Simulation summary

## Hg3S2Te in P3m1
PBE0 results
calculated energy band gap: 0.00 eV

## B1 VC
DFT-PBE results
remark: without LO-TO splitting
maximum zone-center phonon frequency (no LO-TO splitting): 543 cm-1

## CrVO₂F₂ in C2/c
DFT (r2SCAN) results
magnetic moment: 0.83 Bohr magnetons per atom

## Sc2InAl2N5 in R-3m, +4.5% biaxial strain in the (0001) plane
DFT-PBEsol results
calculated lowest direct bandgap: 1.815 eV

## CoFeCrScO₆ in R3, sheared by +1.5% between the [11̄00] and [0001] axes
DFT-PBEsol results
average distance from each atom to its closest neighbor: 1.937 Å
d_min(Fe–first shell): 1.955 Å
distance from Fe to its farthest first-shell neighbor: 2.127 Å

## In₃P₂As in Cc, +0.5% uniaxial deformation along [001]
PBE0@PBE results
calculated lowest direct bandgap: 1.574 eV

## RuZrBa₂O₆ in Fm3̄m, under biaxial strain of -2% in the (001) plane
DFT-PBE results
remark: doubtful
energy difference ΔE with respect to the unstrained lattice: 13.17 meV/atom

## CrRb₂F₆ in Fm3̄m, under biaxial strain of +3% in the (001) plane
DFT-PBEsol results
remark: doubtful: the average over energy may be far from the value at the Fermi level itself, and can even change the other way
electronic density of states near the Fermi level (within about 0.2 eV): 0.825 states/eV per atom

## Pd2Ni2SiGe3 in Pm, -3% biaxial strain in the (001) plane
DFT-PBE results
a: 5.472 Å
cell length b: 3.367 Å
lattice parameter c: 6.272 Å
crystallographic density Dx: 8.279 g/cm3
average distance from each atom to its closest neighbor: 2.383 Å
d_min(Ni–first shell): 2.273 Å

## Ta₃SbO₁₀ in Pmm2, -1.2% uniaxial deformation along [001]
PET-OMAD-S (machine-learned potential) results
atomic volume: 13.7 Å³ per atom

## Al₂PSb in R3̄m
DFT-PBEsol results
crystallographic density Dx: 4.454 g/cm3
average distance from each atom to its closest neighbor: 2.610 Å
a: 3.670 Å
lattice parameter c: 19.82 Å
average nearest-neighbor distance at the 6-coordinate Al site: 2.696 Å

## B20 RuGe in P213, +0.75% biaxial strain in the (001) plane
MACE-MPA-0+D3(BJ) (machine-learned potential) results
remark: without LO-TO splitting
maximum zone-center phonon frequency (no LO-TO splitting): 289 cm-1

## 3C-SiC in F-43m, +2.4% uniaxial strain along [001], other dimensions held
GW (G0W0@LDA) results
calculated lowest direct bandgap: 5.666 eV
measured: unstrained SiC (cubic, F-43m): smallest direct gap = 6.0 eV (300 K)

## CdI₂, ultrathin sheet
r²SCAN+rVV10 results
electron affinity χ: 3.75 eV

## AlMn₃C in Pm3̄m
DFT (r2SCAN) results
atomic volume: 12.4 Å³ per atom

## PtZrP₂Br₂ in Pm
r²SCAN+rVV10 results
remark: doubtful
electronic density of states near the Fermi level (within about 0.2 eV): 0.330 states/eV per atom

## MoSi₄C₅ in P3m1, -1.5% uniaxial deformation along [0001]
GFN1-xTB (tight binding) results
atomic volume: 11.7 Å³ per atom

## Al₂GaN₃ in Cm, under biaxial strain of +0.5% in the (001) plane
DFT-PBE results
electron band mass: 0.25 m_e

## Pt₂GeSi in Pmc2₁, sheared by +2.25% between the [100] and [001] axes
DFT-PBE results
average distance from each atom to its closest neighbor: 2.446 Å
d_min(Si–first shell): 2.405 Å
distance from Si to its farthest first-shell neighbor: 3.011 Å

## Ga₂BAs₃ in P3m1, under biaxial strain of +1% in the (0001) plane
hybrid DFT (HSE06) results
calculated lowest direct bandgap: 0.505 eV

## Bi₂Sr₄PN in Amm2
LDA+SOC results
remark: doubtful: it includes the strain energy of another functional's geometry
formation enthalpy: -0.80 eV/atom

## Al₃In₅P₇As in Cm, under biaxial strain of -3% in the (001) plane
PBE0@PBE results
calculated lowest direct bandgap: 2.692 eV

## α-GaLiO₂ in R3̄m, uniaxial [112̄0] strain of +2.4%, laterally clamped
DFT (r2SCAN) results
directional harmonic mean hole mass ⟨1/mh*⟩⁻¹: 1.617 m_e
energy difference ΔE with respect to the unstrained lattice: 4.897 meV/atom
uniaxial stress (tension positive): 8.067 GPa

## Cu₄ClI₃ in Cm, pressure: 0.5 GPa
DFT-PBEsol results
distance from Cl to its farthest first-shell neighbor: 2.400 Å
ΔV/V: -1.001 %